PBEsol predicts that the hexagonal Ta4SnC2As(11-20) surface [P-6m2] (4.9-Å-thick slab) has a density of states within about 0.2 eV of the Fermi level of 0.609 states/eV per atom.

r2SCAN gives Cu incorporated on the Bi sublattice in eulytite (Bi4Si3O12) (1-in-8 replacement) a lattice constant a of 10.26 Å, a mean distance from the doped site to its 3 nearest neighbours of 1.861 Å and a change in volume per atom of -1.584 %.

SOGGA predicts that neutral interstitial Tl in rhombohedral Li2TlBiCl6 [R-3] (30-atom supercell, referenced to the pure elements) (remark: doubtful: it includes the strain energy of another functional's geometry) has a formation energy of 1.03 eV.

BEEF-vdW predicts that Ge incorporated on the As sublattice in tetragonal Pd5CuAs [P4/mmm] (1-in-4 replacement) (remark: doubtful: it includes the strain energy of another functional's geometry) has a substitution energy of -0.12 eV.

PET-OMat-S (machine-learned potential) predicts that orthorhombic Si2CSn [Fmm2] has a formation energy of 0.39 eV per atom.

PBEsol gives Hf3Ta3Zr2V [R3] a density of states within about 0.4 eV of the Fermi level of 1.297 states/eV per atom and an energy of mixing from HfTaZr and HfTaV in the P3m1 structure of -21.54 meV/atom.

PET-MAD-S 1.6+D3(BJ) (machine-learned potential) predicts that monoclinic ordered InTe0.25Se0.5S0.25 [P2/m] has a shear modulus (Hill average) of 15.51 GPa, a Young's modulus (Hill average) of 39.38 GPa, a highest zone-centre vibration of the computed cell of 273.9 cm⁻¹ and a Poisson's ratio (Hill average) of 0.270.

PBEsol gives Pb substituting for Al in Rh5Al [Cmmm] (1 in 6) a density of states within about 0.4 eV of the Fermi level of 1.141 states/eV per atom.